Computed values

## BiTa2O6F in Imma, free carriers (electrons)
r²SCAN + spin-orbit coupling results
peak thermoelectric power factor per relaxation time at room temperature for a thermopower magnitude of 100 μV/K or more: 3.6 ×10¹⁰ W/(m K² s)

## Zr9Mo4Co in P63/mmc
r2SCAN meta-GGA results
maximum phonon frequency: 245 cm^-1
average phonon frequency ⟨ω⟩: 151 cm^-1
Debye characteristic temperature from the first moment of the phonon spectrum: 290 K
maximum phonon gap: 0 cm^-1
ZPVE: 28.1 meV per atom
specific heat at constant volume at 298 K: 0.263 J g⁻¹ K⁻¹

## Cu2GaAlSe2S2 in C2
r2SCAN meta-GGA results
refractive index n for polarisation along θ = 28° from z, φ = 180° from x: 2.700
refractive index for polarisation parallel to the b-axis: 2.707
refractive index n for polarisation along θ = 62° from z, φ = 0° from x: 2.710

## Cu2CdO4 in I4_1/a
r2SCAN meta-GGA results
remark: without LO-TO splitting
highest phonon wavenumber at q = 0 (without LO–TO splitting): 697 cm^-1

## Y3CuSnS7 in P63, at 300 K
r2SCAN meta-GGA results
κ_ph: 1.2 W/m-K
κ_L (isotopically pure): 1.2 W/m-K
κ_ph with boundary scattering for 100 nm grains: 0.95 W/m-K
thermal diffusivity α (lattice only): 0.68 mm²/s
constant-volume heat capacity: 1.77 MJ/(m³ K)
heat-capacity-weighted anharmonic phonon linewidth as a percentage of frequency: 2.4

## AsP3 in Cm
r²SCAN+rVV10 results
remark: without LO-TO splitting
highest phonon wavenumber at q = 0 (without LO–TO splitting): 499 cm^-1

## La3AlVS7 in P6_3
r2SCAN meta-GGA results
magnetic moment: 0.00 Bohr magnetons per atom

## garnet-type Sr3Cr2Ge3O12
r²SCAN+U results
remark: without LO-TO splitting
highest phonon wavenumber at q = 0 (without LO–TO splitting): 796 cm^-1